DFT results

TiTa3Si2 [P21/m, #11], (10-2) surface plane; DFT-r2SCAN; E_surf 2.7 J/m^2
Al3AsS3 [Cmc21, #36]; DFT-r2SCAN; density ρ 2.66 g/cm3; energy above the convex hull of competing phases 20 meV per atom; E_coh per atom 4.26 eV/atom
Na2SeS4 [P21/c, #14]; r²SCAN+rVV10; density ρ 2.52 g/cm3; energy above the convex hull of competing phases 39 meV per atom; E_coh per atom 3.04 eV/atom
CaSc4O6 [Cmcm, #63]; DFT-r2SCAN; K_0 162 GPa
GdSi62P [R3m], (0001) surface; DFT-r2SCAN; E_surf 1.4 J/m^2
Cr2O5 [Pnma, #62]; r²SCAN+U; highest magnetic moment on any atom 1.74 μB; magnetization 0.00 T; spin polarization ratio at the Fermi energy (absolute value) 0.00 %; magnetic energy difference ΔE = E_other − E_FM (lowest-energy other order) -5 meV per magnetic atom
BeCN2 [Cmc21, #36], element: Be; r²SCAN, initial state alone; mean Be 1s core-electron binding energy (CEBE) neglecting final-state effects 108.94 eV; maximum Be 1s BE difference between sites (initial-state estimate) 0.00 eV
Gd3Sb5O12 [I-43m, #217]; DFT-r2SCAN (remark: the magnetic order is undecided); magnetic moment 0.3 μ_B/atom
Ni4GaSi7 [P-43m, #215], H at an interstitial site; DFT-r2SCAN (remark: in a cell of 12 atoms); interstitial hydrogen binding energy -1.65 eV; relaxation volume Ω_rel of an interstitial hydrogen atom 5.1 Å3
CsCu2PaSe4 [Amm2, #38]; DFT-r2SCAN; formation energy per atom -1.1 eV/atom
Sc2Zr2Tl4C3 [R-3m, #166]; DFT-r2SCAN; magnetic moment 0.0 μ_B/atom
LiGaTe2 [P-4m2, #115], (112) surface plane; band alignment (HSE06, as a correction to r²SCAN+rVV10) (remark: about 1.6 eV more on a face of like energy); band-edge margin for hydrogen production at pH 7 with the HSE06 hybrid functional -0.24 eV
SrCa3Y2Hf8Zn3Te6 [I4/mmm, #139]; DFT-PBEsol; formation energy per atom -0.9 eV/atom
Ba2Mg4Ni6Cu3 [R-3m, #166]; DFT-r2SCAN; cell volume per atom 18 Å3/atom
TlIn(BO3)2 [R-3, #148]; r²SCAN+rVV10; density ρ 6.66 g/cm3; energy above the convex hull of competing phases -2 meV per atom; E_coh per atom 5.52 eV/atom
Ga17O21N3 [Cm, #8]; r²SCAN+rVV10; density ρ 6.18 g/cm3; energy above the convex hull of competing phases 42 meV per atom; E_coh per atom 4.96 eV/atom